Calculated properties

formula, symmetry, case, method, remark, result
rhombohedral Nb3 Ta2 Ti2, R-3m, at the lattice parameters of Ta₂W₃Ti₂, OFR2, -, DOS within ~0.2 eV of EF 1.609 states/eV per atom
hexagonal ruthenium monoboride, P-6m2, -, DFT-LDA, -, DOS within ~0.2 eV of EF 0.270 states/eV per atom; mean Fermi speed 6.731 10⁵ m/s
Ni2AgCu3Al2, R3m, -, DFT-LDA, -, DOS within ~0.2 eV of EF 0.389 states/eV per atom
Ba2ZnAl, Imm2, -2.25% biaxial strain in the (100) plane, GGA-PBEsol, "doubtful: the k-mesh, or the interpolation on it, may be too coarse", DOS within ~0.2 eV of EF 0.797 states/eV per atom; mean Fermi speed 3.568 10⁵ m/s; strain energy Es 6.582 meV atom⁻¹